Computed values

| compound | symmetry | case | theory | remark | energy of substitution [eV] |
|---|---|---|---|---|---|
| PuBr3 | Cmcm | Cd on the Pu site, 1 of 6 replaced | r²SCAN-L | doubtful: it includes the strain energy of another functional's geometry | 4.21 |
| Sc3Ni7P4 | C2/m | Pt on the Ni site (site 2 of 4), 1 of 14 replaced | r²SCAN+rVV10 | doubtful: it includes the strain energy of another functional's geometry | 0.13 |